Calculated properties

* dried amorphous SiO2 surface with strained, exposed Si and a free OH density of 1.4 nm⁻², surface Si atom (bonded to 4 O, and to O of the adsorbate; 1.5 Å below the adsorbate-free surface's top heavy atom) beside intact adsorbed MeCHO, 0.69 nm⁻² coverage: r2SCAN ΔSCF on r2SCAN+rVV10 geometries (remark: its lab check passed, but had no case like this; one small patch, and a learned potential made the glass; the surface is metastable, as it has a lower form; at best metastable, as a reacted form is lower) BE(Si 2p3/2) relative to E_vac of the surface prior to adsorption (single-line experimental calibration) 109.57 eV, Si 2p3/2 chemical shift referenced to the substrate's own Si 2p3/2 line 0.76 eV, initial-state term of ΔE_B(Si 2p3/2) relative to the substrate line 0.96 eV, final-state relaxation term in BE(Si 2p3/2) − BE(substrate Si 2p3/2) -0.20 eV
* Si(100)-(2×1), with one H on each dimer atom, surface Si atom (bonded to H and 2 Si, and to N of the adsorbate; 0.1 Å above the adsorbate-free surface's top heavy atom) beside reacted Co(CO)3(NO) (inserted into a surface Si-Si bond), coverage 0.85 per nm²: PBEsol ΔSCF on r2SCAN+rVV10 geometries (remark: its lab check passed, but had no case like this; other products may be lower) BE(Si 2p3/2) relative to E_vac of the surface prior to adsorption (single-line experimental calibration) 104.66 eV, Si 2p3/2 chemical shift referenced to the substrate's own Si 2p3/2 line 0.67 eV